{"formula": "LiAg2", "sg": "P-3m1", "xc": "revPBE", "N(E) within ~0.2 eV of EF [states/eV per atom]": 0.295, "average electron speed at the Fermi level [10⁵ m/s]": 10.98}
{"formula": "monoclinic MoIrGe2", "sg": "P2_1", "case": "under biaxial strain of -2.4% in the (001) plane", "xc": "PBE", "N(E) within ~0.2 eV of EF [states/eV per atom]": 0.596}
{"formula": "Mn3Al", "sg": "I4/mmm", "case": "+1% biaxial strain in the (001) plane", "xc": "r²SCAN", "N(E) within ~0.2 eV of EF [states/eV per atom]": 0.571, "average electron speed at the Fermi level [10⁵ m/s]": 2.904, "spin polarization ratio near the Fermi energy [%]": -67.93, "maximum spin magnetic moment on a single atom [μ_B]": 3.693}
{"formula": "orthorhombic NbAg", "sg": "Cmme", "case": "keeping the WAg lattice", "xc": "PBEsol", "N(E) within ~0.2 eV of EF [states/eV per atom]": 0.658, "average electron speed at the Fermi level [10⁵ m/s]": 5.321, "polarization-averaged intraband plasma energy [eV]": 6.286, "direction-averaged ρλ [10⁻¹⁶ Ω m²]": 8.301}
{"formula": "tetragonal MnFePt2", "sg": "I-4m2", "case": "-1.5% strain along [001], no Poisson relaxation", "xc": "LDA (VWN)", "N(E) within ~0.2 eV of EF [states/eV per atom]": 0.828, "average electron speed at the Fermi level [10⁵ m/s]": 2.827, "spin polarization ratio near the Fermi energy [%]": 56.45, "maximum spin magnetic moment on a single atom [μ_B]": 3.313}
{"formula": "orthorhombic PdSn4", "sg": "Ccce", "xc": "PBE", "remark": "doubtful", "N(E) within ~0.2 eV of EF [states/eV per atom]": 0.418}
{"formula": "trigonal V2SSe2", "sg": "P-3m1", "case": "at 4 GPa", "xc": "LDA (VWN)", "N(E) within ~0.2 eV of EF [states/eV per atom]": 0.702, "maximum spin magnetic moment on a single atom [μ_B]": 0.000}
{"formula": "rhombohedral AgNiAsCl", "sg": "R3m", "xc": "PBE", "N(E) within ~0.2 eV of EF [states/eV per atom]": 0.630, "average electron speed at the Fermi level [10⁵ m/s]": 3.186}
{"formula": "maldonite (Au2Bi)", "xc": "PBEsol", "N(E) within ~0.2 eV of EF [states/eV per atom]": 0.227, "arithmetic mean of the Voigt and Reuss shear moduli [GPa]": 28.68, "E_VRH [GPa]": 79.86, "C11 [GPa]": 154.5, "C12 [GPa]": 107.7, "C44 [GPa]": 32.86}
{"formula": "hexagonal TaCu", "sg": "P-6m2", "xc": "SCAN", "N(E) within ~0.2 eV of EF [states/eV per atom]": 0.594, "average electron speed at the Fermi level [10⁵ m/s]": 5.239}
{"formula": "tetragonal HfVO4", "sg": "I-4m2", "case": "under biaxial strain of -2% in the (001) plane", "xc": "PBE", "remark": "doubtful: the differences between the cells may be largely numerical noise or rounding", "N(E) within ~0.2 eV of EF [states/eV per atom]": 0.577}
{"formula": "rock salt CdTe", "case": "under uniaxial strain of -1.5% in the [110] direction", "xc": "PBE", "N(E) within ~0.2 eV of EF [states/eV per atom]": 0.436, "average electron speed at the Fermi level [10⁵ m/s]": 5.464}
{"formula": "orthorhombic CoNiGeSi", "sg": "Pmc2_1", "case": "+1.8% shear, axes [001] and [100]", "xc": "PBEsol", "N(E) within ~0.2 eV of EF [states/eV per atom]": 0.349}
{"formula": "orthorhombic LiAg3Pd2H4", "sg": "Amm2", "xc": "PBE", "N(E) within ~0.2 eV of EF [states/eV per atom]": 0.133}
{"formula": "cubic LiAg2Al", "sg": "Fm-3m", "case": "keeping the LiAg2In lattice", "xc": "PBEsol", "N(E) within ~0.2 eV of EF [states/eV per atom]": 0.294, "average electron speed at the Fermi level [10⁵ m/s]": 11.64, "arithmetic mean of the Voigt and Reuss shear moduli [GPa]": 24.46, "E_VRH [GPa]": 61.64, "C11 [GPa]": 57.32, "C12 [GPa]": 35.59}
{"formula": "tetragonal Hg4CBr4", "sg": "I4/mmm", "xc": "PBE", "remark": "doubtful", "N(E) within ~0.2 eV of EF [states/eV per atom]": 0.189}